Calculated properties

Ti transport along the Σ5 (001) twist grain boundary in fcc Rh was studied in r2SCAN meta-GGA (remark: this method missed its lab check; may depend on the cell's width), where its segregation energy from its most stable site in bulk Rh (negative if bound) equals -0.16 eV.